Within r²SCAN, InGa3AlAs5 (R3m) is found to have an energy of formation of -0.46 eV/atom.